| crystal | symmetry | case | functional | remark | result |
|---|---|---|---|---|---|
| Mn on the Si site at the tetragonal MoSi2(110)‖β-Si3N4(0001) coincidence interface | - | one solute per 0.53 nm² of interface, lattice-matched at 3:1 surface cells with a 29.9° twist, mismatch strain of 3.1% and 2.8% taken up by Si3N4 | r²SCAN | not checked against measurements; an idealized interface, with no sites tried inside the Si3N4; the fracture surfaces are metastable; includes a transfer of charge that parted faces wouldn't have | E_seg^surf for solute left on Si3N4 after separation (reference: substitutional site in bulk MoSi2, negative if bound) -1.20 eV |
| gaseous La(NEtMe)2(OH) | - | name: bis(ethylmethylamido)(hydroxo)lanthanum | ωB97X-D3(BJ) | - | ZPVE 6.292 eV |
| wurtzite-phase Al0.86Sc0.14N (0001) layer between two grounded N-terminated TaN (111) contacts | - | film thickness 8 cation planes, less abundant cation ordered in zigzag chains, rock-salt-structured TaN strained in-plane to match the film, atomically sharp interfaces, single-domain state | TASK on r²SCAN+rVV10 geometries | the same calculation in r2SCAN+rVV10 missed its lab check; an electrode reconstructed; includes any change in the interface's bonding | n-type Schottky barrier for P away from the electrode relative to P toward it 0.00 eV |
| Si impurity at the fcc-Cu Σ13(431)[-111] STGB | - | one solute per 0.98 nm² of boundary area | RPBE | only its sign in r2SCAN was checked against measurements | free-surface minus interface segregation energy per solute atom (Rice-Wang, negative = embrittling), with the most stable site on either fracture surface 0.04 eV |
| pristine (010) facet of Pnma NiSi (smallest lattice constant b) | - | N atom (bonded to 2 C and Hf; one of 2 alike) of intact adsorbed Hf(NMe2)4, θ = 0.44 nm⁻² | PBEsol ΔSCF on r²SCAN+rVV10 geometries | its lab check passed, but had no case like this; the thin slab distorts; the surface is metastable, as it has a lower form; partly dissociated, with a bond stretched by over 18% | N 1s core-level binding energy relative to E_F (calibrated against one experimental peak) 398.21 eV |
| HF-assisted peracetic acid oxidation of the Si–H bond in Si(SiH3)2(OH)-H in water (Si cluster model) | - | extra explicit H2O: 3, etchant: 1 M and preassociated, oxidation: multistep | ωB97M-V/C-PCM//B3LYP-D4 | this method missed its lab check; the change with temperature is unreliable | log10 of the per-bond transition state theory rate in s⁻¹ at 80 °C with 1 M preformed etchant complex -4.6 |
| the reaction Zr(CH3)(Cp)* → Zr(Cp)* + CH3* on Al-terminated D023-ZrAl3(110) | - | - | harmonic transition-state theory on r²SCAN+rVV10//rev-vdW-DF2 | the same calculation in rev-vdW-DF2 missed its lab check on barriers | log₁₀ of the forward rate constant k_f (s⁻¹) at 200 °C 7.3; log₁₀ of the forward rate constant k_f (s⁻¹) at 300 °C 8.4; log₁₀ of the forward rate constant k_f (s⁻¹) at 400 °C 9.2; log10 of the backward rate constant in site⁻¹ s⁻¹ at 300 °C and unit coverages 7.2 |
| the gas-phase protolysis Nb((CH3)3CN)(N(CH3)2)3 + (CH3)3CNH2 → Nb((CH3)3CNH)((CH3)3CN)(N(CH3)2)2 + HN(CH3)2 | - | - | transition-state theory with Eckart tunneling on r²SCAN-D4//ωB97X-D3(BJ) | the same calculation in ωB97M-V missed its lab check on rates | log10 rate constant (cm3 molecule-1 s-1, 100 °C, high-P limit) -17.9; log10 rate constant (cm3 molecule-1 s-1, 200 °C, high-P limit) -17.6; log10 rate constant (cm3 molecule-1 s-1, 300 °C, high-P limit) -17.4; log10 rate constant (cm3 molecule-1 s-1, 400 °C, high-P limit) -17.2 |
| the aqueous reaction S(O)2(OH)(OOH) + Ge(OH)2(GeH3)2 → H2SO4 + Ge(OH)2(GeH3)(OGeH3) | - | undissociated molecules at 1 mol/L in pure water, no explicit solvent | DLPNO-CCSD(T)/CBS//B3LYP-D4 plus ωB97M-V/SMD solvation | checked against only a few measurements | free energy of reaction ΔG_r (T = 25 °C) -405.6 kJ mol⁻¹ |
| antiparallel MgCl2/GaS heterobilayer with AbbA AcB stacking (MgCl2 on top) | - | stacking notation starts at the bottom, capitals mark anions, common in-plane lattice imposed on the layers | optB86b-vdW | not checked against measurements | relative energy ΔE referenced to AbbA BaC stacking 53.24 meV per unit cell; perpendicular distance between facing atomic planes of neighbouring layers 3.665 Å; electrostatic potential jump from the vacuum below to the vacuum above 51.6 mV |
| non-crystalline Ga-Zn oxide of metal composition Ga:Zn = 5:1 | - | O atom (bonded to 2 Ga and 1 Zn at 1.82 to 1.93 Å), quenched sample no. 4, free of defects | LAK on r²SCAN geometries | such values missed their lab check; a learned potential made the glass | C_Q(¹⁷O) 5.42 MHz |
| cubic GaN | F-43m | [111] tensile deformation with full transverse and shear relaxation | PBEsol | - | true tensile stress at 1% strain 3.59 GPa; true tensile stress at 2.5% strain 8.78 GPa; true tensile stress at 5% strain 17.0 GPa; true tensile stress at 7.5% strain 24.1 GPa; true tensile stress at 10% strain 29.9 GPa; true tensile stress at 12.5% strain 33.3 GPa |
| hydroxylated α-Al2O3(0001), with 5.1 terminal OH and 5.1 bridging OH per nm² | - | Cl atom (in ClH2Si; bonded to Si; accepting an H bond from O) of reacted SiH2Cl2 (split into ClH3OSi (with OH from the slab, with no bond to the surface) and Cl (on Al)), coverage 0.73 per nm² | HSE06 ΔSCF on r²SCAN+rVV10 geometries | not checked against measurements; other products may be lower | Cl 2p3/2 core-level shift (CLS) from the line of Cl bound to Si in gas-phase SiH2Cl2 -1.18 eV |
| amorphous phase of In-Ga-Zn-O with 2:1:1 cation stoichiometry | - | nearest metal to an H on metal at an O vacancy holding one H (charge +1) | HSE06 ΔSCF on r²SCAN geometries | not checked against measurements; a learned potential made the glass | 1σ spread of the Ga 2p core-level binding-energy shift over 8 sites where that atom is Ga 0.24 eV |
| non-crystalline In-Zn oxide of metal composition In:Zn = 1:1 | - | O atom (neighbours In at 2.12 Å (which has 6 O), In at 2.18 Å (6 O), In at 2.27 Å (6 O), In at 2.45 Å (6 O)), melt-quench model no. 5, without defects, 1 eV smearing, energy calibration from the experimental ZnO peak position | LAK with a full core hole on r²SCAN geometries | not checked against measurements; a learned potential made the glass | maximum cross-section σ_max of the 1st of 3 O K-edge absorption peaks 1.33 Mb; O K-edge absorption cross section at the 2nd of 3 peaks 0.57 Mb; O K-edge XAS peak height (absolute cross section, 3rd of 3 peaks) 0.70 Mb |
| (101)-oriented α-cristobalite SiO2 with a single-silanol surface concentration of 4.9 × 10¹⁴ cm⁻² | - | surface O atom (bonded to Si, and to Sb of the adsorbate; 0.4 Å below the adsorbate-free surface's top heavy atom) beside the adsorbed product of the step O-SbI2* + H2O → O-SbI(OH)* + HI (earlier: SbI3 binds at O-H and loses I as HI), θ = 0.61 nm⁻² | r²SCAN on r²SCAN+rVV10 geometries | the product may have lower forms; less sure, as electrons probably drifted into a level that the hole pulls down | atoms-in-molecules (AIM) charge on O with the core vacancy present and its charge counted -0.86 e |